compound & system & method & remark & result \\
\hline
As_Si at the CoSi(001)/Si(001) interface & 1.35 × 10¹⁴ atoms per square centimeter & hybrid DFT (HSE06) & a nearly equal site gives another shift; an idealized interface; the same calculation in r2SCAN failed its lab check & n-type Schottky barrier height 0.47 eV; p-type SBH 0.68 eV \\
interface between NbB and AlN (10-10) & - & r²SCAN with HSE06 band edges & this method failed its lab check & electron barrier height 2.74 eV; hole barrier height 2.87 eV \\
interface between Fe3Ge and CdSe (000-1) & - & r²SCAN with HSE06 band edges & this method failed its lab check & electron barrier height 0.44 eV; hole barrier height 0.97 eV \\
Nb5Si3 (110) [I4/mcm]/InP (110) [F-43m] & - & r²SCAN+rVV10 with HSE06 band edges & this method failed a lab check: a barrier's change between two metals on one substrate & electron barrier height 0.62 eV; hole barrier height 0.76 eV \\
Gd2BiO2 (001) [I4/mmm]/SrTa2O6 (100) [Pnma] & - & r²SCAN+rVV10 with HSE06 band edges & this method failed a lab check: a barrier's change between two metals on one substrate; 4f levels left out & electron barrier height 0.30 eV; hole barrier height 4.51 eV \\
CuZn (110)/LaAlO3 (10−10) & - & r²SCAN+rVV10 with HSE06 band edges & - & electron barrier height 1.69 eV \\
interface between Lu3Si5 and Si (001), with O segregation & - & r²SCAN with HSE06 band edges & this method failed its lab check & electron barrier height 0.05 eV; hole barrier height 1.07 eV \\
amorphous Dy0.8Mg0.2O1.4 on InP & - & r²SCAN with hybrid band edges & a learned potential made the glass; this method failed its lab check; 4f levels left out & conduction band offset (CBO, Dy0.8Mg0.2O1.4 relative to InP) 2.198 eV; valence band offset (VBO, hole barrier) 1.894 eV \\
Ag (111)/V2O5 (001) & - & r²SCAN+rVV10 with HSE06 band edges & - & electron barrier height 0.52 eV \\
interface between ZrVSi and ZnSe (001) & - & r²SCAN with HSE06 band edges & this method failed its lab check & electron barrier height 1.12 eV; hole barrier height 1.17 eV \\
Im-3m Cr(110) on F-43m ZrCoBi(110) & - & r²SCAN+rVV10 with HSE06 band edges & this method failed a lab check: a barrier's change between two metals on one substrate & electron barrier height 0.41 eV; hole barrier height 0.89 eV \\
CuAl (11-2) [C2/m]/C (110) [Fd-3m] & - & r²SCAN+rVV10 with HSE06 band edges & this method failed a lab check: a barrier's change between two metals on one substrate & electron barrier height 4.23 eV; hole barrier height 1.08 eV \\
Rh2P on β-Ga2O3(100) & - & r²SCAN with HSE06 band edges & this method failed its lab check & electron barrier height 0.92 eV; hole barrier height 3.27 eV \\
LaIr5 on 3C-SiC(001) & - & r²SCAN with HSE06 band edges & this method failed its lab check & electron barrier height 0.49 eV; hole barrier height 1.73 eV \\
Fm-3m PrH2(111) on R-3c Al2O3(0001) & - & r²SCAN+rVV10 with HSE06 band edges & this method failed a lab check: a barrier's change between two metals on one substrate; 4f levels left out & electron barrier height 2.64 eV; hole barrier height 5.55 eV \\
Fe (110)/TiO2-ended BaTiO3 (001) & - & r²SCAN+rVV10 with HSE06 band edges & - & electron barrier height 0.12 eV \\
interface between Zn and CdZnTe2 (110) & - & r²SCAN with HSE06 band edges & this method failed a lab check: a barrier's change between two contacts on one III–V crystal; this method failed a lab check: a barrier's change between two nitrides or other such compounds on Si or Ge & electron barrier height 0.68 eV; hole barrier height 0.80 eV \\
Cu (111)/LiF (110) & - & r²SCAN+rVV10 with HSE06 band edges & - & electron barrier height 5.95 eV \\
(10-11)-oriented Ti5Si3 contact on (001)-oriented silicon, with sulfur substituted for silicon at the interface & 1.69 × 10¹⁴ atoms per square centimeter & DFT (r2SCAN) & another sort of site lies lower; a lone dopant may differ; an idealized interface; this method failed its lab check & n-type Schottky barrier height 0.10 eV; p-type SBH 0.68 eV \\
Rh (001)/SnO2 (101) & - & r²SCAN+rVV10 with HSE06 band edges & - & electron barrier height 0.24 eV \\
interface between RhO2 and GaP (110) & - & r²SCAN with HSE06 band edges & this method failed its lab check & electron barrier height 1.13 eV; hole barrier height 1.10 eV \\
La-for-Ni substitution at the NiSi/Si interface, NiSi(001) ∥ Si(001) & 1.12 × 10¹⁴ atoms per square centimeter & hybrid DFT (HSE06) & another sort of site lies lower; an idealized interface; the same calculation in r2SCAN failed its lab check & n-type Schottky barrier height 0.63 eV; p-type SBH 0.52 eV \\
interface between IrSi and Si (001), with Te segregation & - & r²SCAN with HSE06 band edges & this method failed its lab check & electron barrier height 0.40 eV; hole barrier height 0.72 eV \\
P4/mmm NbRu(101) on F-43m ScNiBi(110) & - & r²SCAN+rVV10 with HSE06 band edges & this method failed a lab check: a barrier's change between two metals on one substrate & electron barrier height 0.02 eV; hole barrier height 0.19 eV \\
interface between Nb4N5 and diamond (111) & - & r²SCAN with HSE06 band edges & this method failed its lab check & electron barrier height 4.14 eV; hole barrier height 1.16 eV \\
Ni2B on Ge(111) & - & r²SCAN with HSE06 band edges & this method failed its lab check & electron barrier height 0.61 eV; hole barrier height 0.05 eV \\
interface between Y2In and ZnO (0001) & - & r²SCAN with HSE06 band edges & this method failed its lab check & electron barrier height -0.11 eV; hole barrier height 2.61 eV \\
amorphous Sr0.6Ca0.4O1 on GaN & - & r²SCAN with hybrid band edges & a learned potential made the glass; this method failed a lab check: barrier for electrons & conduction band offset (CBO, Sr0.6Ca0.4O1 relative to GaN) 1.085 eV \\
1L-GaSe on an As (0001) electrode & - & r²SCAN+rVV10 with HSE06 band edges & this method failed a lab check: a barrier's change between two contacts, against spectra & electron barrier height 0.892 eV; hole barrier height 2.096 eV \\
Zr2Pd on GaN(0001) & - & r²SCAN with HSE06 band edges & this method failed its lab check & electron barrier height 1.24 eV; hole barrier height 1.91 eV \\
YGa on AlGaAs2(110) & - & r²SCAN with HSE06 band edges & this method failed its lab check & electron barrier height 0.42 eV; hole barrier height 1.32 eV \\
TiSi2 (010) [Cmcm]/BP (110) [F-43m] & - & r²SCAN+rVV10 with HSE06 band edges & this method failed a lab check: a barrier's change between two metals on one substrate & electron barrier height 1.34 eV; hole barrier height 0.61 eV \\